DFT results

When rhombohedral CuGeSbTe in R3m is calculated with PBEsol, the Debye temperature Θ_D from the average sound velocity is 212.0 K.
When rhombohedral InAuTe2 in R3m is calculated with PBEsol, the Debye temperature Θ_D from the average sound velocity is 135.7 K.
We ran PBEsol on orthorhombic NiSb2 in Pnnm and found that its Debye temperature Θ_D from the average sound velocity is 291.3 K.
We ran PBEsol on NbNS in Immm and found that its Debye temperature Θ_D from the average sound velocity is 519.2 K.